Simulation summary

Crystal  Symmetry  Method  net magnetic moment μ [Bohr magnetons per atom]  expt.
rhombohedral Sc2Ru3Zn  R-3m, rhombohedral  r²SCAN  0.27  -
tetragonal BaLa2CuO5  I4cm, tetragonal  r²SCAN+U  0.11  BaLa2CuO5 (La 422-phase, tetragonal P4/mbm): saturation moment per atom = 0.95 μB (per Cu atom)
monoclinic Tl2VI4Br2  C2/m, monoclinic  r²SCAN+U+rVV10  0.11  -
hexagonal Sc8PtIn3  P63mc, hexagonal  r²SCAN  0.00  -